Within DFT-PBEsol, Mg₂Sn₂GeO₈ [C2, no. 5] is found to have a mixing energy relative to Mg₂Ge₃O₈ and Mg₂Sn₃O₈ in the C2/m structure of 15.94 meV per atom.
Mg2SnGe2O8 [C2/m] was studied in WC (remark: doubtful: the cell and its end members may not have kept one structure), where its mixing energy relative to Mg₂Ge₃O₈ and Mg₂Sn₃O₈ in the C2/m structure equals 15.06 meV per atom.